First-principles data

compound & space group & functional & calculated VBM–CBM gap [eV] \\
\hline
ZnCl$_2$ (zinc dichloride) & I$\bar{4}$2d & GW (G₀W₀@r2SCAN) & 7.05 \\